According to RPBE ΔSCF on r²SCAN+rVV10 geometries, a surface Ru atom (bonded to 6 Al and 4 Ru, and to O and C of the adsorbate; 0.1 Å above the adsorbate-free surface's top heavy atom; one of 3 alike) beside intact adsorbed tricarbonyl(1,3-cyclohexadiene)ruthenium on clean (110)-oriented RuAl surface (θ = 1.00 nm⁻²) (remark: its lab check passed, but had no case like this; its calibration, in a metal, may not carry over) has a core-level Ru 3d5/2 binding energy (from the Fermi level, calibrated to one measured line) of 278.97 eV.

According to RPBE ΔSCF on r²SCAN+rVV10 geometries, a surface Ru atom (bonded to 3 H and 9 Ru, and to C of the adsorbate; 0.5 Å above the adsorbate-free surface's top heavy atom) beside intact adsorbed CO on Ru(0001) fully covered with fcc-site H (θ = 0.99 nm⁻²) has a core-level Ru 3d5/2 binding energy (from the Fermi level, calibrated to one measured line) of 280.29 eV and a core-level Ru 3d5/2 binding-energy shift (relative to the substrate's own line) of 0.29 eV.